First-principles data

Formula, Symmetry, System, Method, Result
ordered Cd0.2Zn0.8S0.2Se0.8(100) slab, "I-4m2, No. 119", 4.0 Å thick film, DFT-PBEsol, ionization potential 5.6 eV
Sc2S3, "Fddd, No. 70", "La dopant on a Sc site (site 2 of 2), 1 of 16 replaced", PET-MAD-S 1.6 (machine-learned potential), substitution energy 0.0 eV